Calculated properties

When PrNiAs2 in P21/m is calculated with DFT-r2SCAN (remark: 4f moments left out), the net magnetic moment is 0.00 μB/atom.
We ran DFT-r2SCAN on CaCu₄Au₃O₁₂ in Im3̄, No. 204 and found that its largest atomic moment is 0.76 μB, its magnetisation is 0.04 T, its size of the spin polarisation at Fermi level is 42 % and its lead of parallel spins over the best other order is -66 meV per magnetic atom.
When the (001) surface of MgAl2O4 in Imma is calculated with DFT-r2SCAN, the ionization energy is 8.42 eV.
We ran DFT-r2SCAN on Co5Ir in R3m and found that its largest atomic moment is 2.02 μB, its magnetisation is 0.00 T, its size of the spin polarisation at Fermi level is 0.00 % and its lead of parallel spins over the best other order is -4 meV per magnetic atom.
We ran DFT-r2SCAN on TaNbSi₂Sb₂ in P4mm, No. 99 and found that its net magnetic moment is 0.00 μB/atom.
When CaHgO₂ in R3̄m, No. 166 is calculated with r2SCAN+rVV10, the formation energy is -1.96 eV/atom.
When GaBP₂ in I4̄2d, No. 122 is calculated with r2SCAN+rVV10, the formation energy is -0.38 eV/atom.
We ran r2SCAN+rVV10 on MoSi₂N₄ in R3m, No. 160 and found that its density is 4.80 g/cm³, its energy above competing phases is 28 meV/atom and its cohesive energy is 6.11 eV/atom.
When Os₂GeSi₂ in Pbcn, No. 60 is calculated with DFT-r2SCAN, the shear modulus is 132 GPa and the Young's modulus is 332 GPa.
We ran DFT-r2SCAN on Y₂Hf₃N₆ in C2/m, No. 12 and found that its density is 8.73 g/cm³, its energy above competing phases is 32 meV/atom and its cohesive energy is 6.99 eV/atom.
When La₂YMgO₅Cl in P2₁/c, No. 14 is calculated with r2SCAN+rVV10, the density is 5.58 g/cm³, the energy above competing phases is 69 meV/atom and the cohesive energy is 6.54 eV/atom.
We ran DFT-r2SCAN on the (001) HfCu₂ surface in I4/mmm, No. 139 and found that its work function is 4.81 eV.